First-principles data

Within r²SCAN+D3(BJ)-ATM, Li<sub>3</sub>Lu<sub>2</sub>ScTe<sub>6</sub> (#162) is found to have a formation enthalpy of -1.45 eV per atom.

Within r²SCAN+rVV10+SOC, CaTiF6 (Fm-3m) is found to have a formation enthalpy of -3.93 eV per atom.

Within rVV10, Hf<sub>2</sub>AgCu (#99) (remark: doubtful: it includes the strain energy of another functional's geometry) is found to have a formation enthalpy of -0.12 eV per atom.

Within r²SCAN+SOC, Sr<sub>2</sub>PbSiCl<sub>2</sub> (#15) (remark: doubtful: it includes the strain energy of another functional's geometry) is found to have a formation enthalpy of -1.43 eV per atom.